Calculated properties

bare TiN(100), reaction RuCp2 → C10H9Ru* + H* (by C-H scission, on the surface's metal atoms; RuCp2 = bis(cyclopentadienyl)ruthenium) at a full inhibitor layer of aniline (bound by aniline → C6H6N* + ½ H2; 4.5 per nm²), 1.78 nm² cell, gas at 10 Pa / transition-state theory on rev-vdW-DF2//r²SCAN+rVV10 (remark: not checked against measurements; from a constrained structure, not a true saddle; with estimated vibrations) / log10 γ (γ = reaction probability per collision) at 250 °C: -36.0
amorphous mixed oxide of indium, gallium and zinc in the atomic proportions 3:1:1, Ga atom (neighbours O at 1.82, 1.83, 1.86 and 1.94 Å; nearest metal In at 2.91 Å; 2.67 Å from the defect) at interstitial H (charge +1; as a hydroxyl; nearest metals Zn at 2.4 Å, In at 2.6 Å, Ga at 2.7 Å, In at 3.1 Å and In at 3.1 Å) / HSE06 ΔSCF on r²SCAN geometries (remark: not checked against measurements; a learned potential made the glass; without the cell's charged background, about 0.2 eV higher per unit of positive charge) / Ga 2p XPS binding energy shift vs. the mean over Ga atoms in the defect-free film: 0.29 eV
SiF4 on fluorinated monoclinic HfO2(001) with F_br at 7.6 nm⁻², coverage 0.95 per nm², reacted: split into SiF3 (on Hf and O) and F (on Hf), 1 Si-F bond opened / HSE06-D3//r²SCAN+rVV10 (remark: not checked against measurements; one of several forms of this termination; the surface is metastable, as it has a lower form; other products may be lower) / reactive adsorption energy relative to the gas-phase molecule (negative = exothermic): -1.44 eV
dissociation of adsorbed CH3CHNCH3 into adsorbed CH3CNCH3 and H on the Al/Rh-terminated RhAl(110) surface / harmonic transition-state theory on optB88-vdW//rev-vdW-DF2 (remark: the same calculation in rev-vdW-DF2 missed its lab check on barriers) / 200 °C forward rate constant, log10(k/s⁻¹): 11.2 / 300 °C forward rate constant, log10(k/s⁻¹): 11.6 / 400 °C forward rate constant, log10(k/s⁻¹): 11.9 / log10 of the reverse reaction rate per site in s⁻¹ at unit coverages and 300 °C: 6.2 / log10 of the reactive sticking probability at 300 °C: 0.0
[Mn(NH3)6]3+ cation in aqueous media, octahedral, quintet / ωB97M-V/SMD//B3LYP-D4 with no outer waters / lowest Wiberg bond order from Mn to ammonia: 0.20 / highest Wiberg bond order from Mn to ammonia: 0.38
bare Ru(0001) surface, H2O adsorbed on a full inhibitor layer of methoxytrimethylsilane (bound by SiMe3(OMe) → SiC4H11O* + ½ H2; 2.5 per nm²), 1.57 nm² cell, gas at 10 Pa / transition-state theory on rev-vdW-DF2//r²SCAN+rVV10 (remark: r2SCAN+rVV10 missed its lab check on layers' densities and losses; includes a rearrangement of the surface; some of the layer's molecules broke further as it was packed) / log10 of the equilibrium fractional coverage by the intact molecule at 250 °C, ignoring reactions: -9.8
Hf0.5Zr0.5O2 with the monoclinic P21/c structure and dual cation substitution by In (12.5%) and Ta (12.5%), stress-free, one quasi-random Hf12Zr12In4Ta4O64 cell / r²SCAN+rVV10 (remark: not checked against measurements) / energy above the polar orthorhombic phase (Pca2_1): -27.7 meV per formula unit
La-doped wurtzite GaN with La on 25% of cation sites, stress-free, one quasi-random Ga36La12N48 cell / r²SCAN+rVV10 (remark: not checked against measurements) / squared thickness-mode coupling factor k_t²: 2.7 %
CaSi in Cmcm, Ca on Si's site / r²SCAN + dilute-defect thermodynamics (remark: not checked against measurements; uses lower magnetic states in which it wasn't relaxed) / effective formation energy at 300 °C in the stoichiometric crystal: 3.43 eV / effective defect formation energy E_f,eff from the local Arrhenius slope of concentration at 300 °C, off-stoichiometric with 0.2 at.% excess Ca: 0.62 eV / effective defect formation energy E_f,eff from the local Arrhenius slope of concentration at 300 °C, off-stoichiometric with 0.2 at.% excess Si: 5.75 eV
reaction BH2(g) + e⁻ → BH⁺(g) + H(g) + 2e⁻ / CCSD(T)//ωB97X-D3(BJ) (remark: not checked against measurements) / thermodynamic threshold energy at 0 K: 13.18 eV
amorphous InGaZnO4, reaction In-O + H2O → In-OH + H-O of one molecule with one In-O bond, at one 2.27 Å bond picked as typical, with the attacked In bonded to 6 O, and the leaving O to 2 Ga, 1 Zn and 1 In at angles of 95°, 96° and 96° to the bond / rev-vdW-DF2 on r²SCAN+rVV10 geometries (remark: the same calculation in r2SCAN+rVV10 missed its lab check on reaction energies; a learned potential made the glass; other bonds change too; the search is unsure in glasses with a metal; the attacked bond doesn't fully break) / Δ_rE relative to the infinitely separated molecule and glass, negative if exoergic: 0.76 eV
diamond cubic Si in Fd-3m, In on Si's site next to a vacancy of Si, net spin 0 μB at charge +1 and 1 μB at charge 0 / r²SCAN + one-dimensional multiphonon theory with HSE06 coupling (remark: it has rearranged away from the named sites; other routes probably dominate; such values missed their lab check badly, and real capture can be far faster) / direct NMP hole capture cross section, 300 K, charge state 0: 5e-17 cm²